{"compound": "WMoTe4", "space_group": "P21/m", "system": "neutral Mo vacancy, 24-atom cell", "method": "PBE+D3(BJ)", "density of states within about 0.4 eV of the Fermi energy [states/eV per atom]": 0.439}
{"compound": "SrPd2As2", "space_group": "I4/mmm", "system": "La substituting for Sr (La_Sr), substituted fraction x = 1/5", "method": "PBE", "density of states within about 0.4 eV of the Fermi energy [states/eV per atom]": 0.417}